Computed values

compound & system & theory & remark & E$_B$(Ti 2p3/2) − E$_B$(substrate Ti 2p3/2) [eV] & Ti 2p3/2 BE shift from the substrate line (initial-state part only) [eV] & final-state contribution to the Ti 2p3/2 core-level shift relative to the substrate peak [eV] \\
\hline
(111) face of TiN with NH filling all positions of the missing next nitrogen layer & surface Ti atom (bonded to 3 N, and to 2 F of the adsorbate; 0.9 Å above the adsorbate-free surface's top heavy atom) beside reacted SF6 (split into F4S (with no bond to the surface) and 2 × F (on Ti)), coverage 1.08 per nm² & r2SCAN ΔSCF on r2SCAN+rVV10 geometries & its lab check passed, but had no case like this; an idealized termination; other products may be lower & 1.48 & 0.92 & 0.56 \\